DFT results

Formula & Theory & Activation energy for migration [eV] \\
\hline
oxygen diffusion step along O–Si(IV)–O at the interface between (001) silicon and SiO$_2$ (model A, around site no. 12, where the Si–O–Si angles are 136° and 139°) & r2SCAN (VASP, relaxed, cutoff ev: 600, force limit: 0.02, test path: True) & 0.83 \\